Calculated properties

Task: estimate the DFT-PBEsol result for diffusion of the pair of substitutional Pd and a vacancy on Al sites along the Σ5 (210)[001] symmetric tilt grain boundary in L12 Al3Sc (remark: not checked against measurements).
Answer: segregation energy of the defect from the Al3Sc lattice interior (negative = trapped at the boundary) -1.70 eV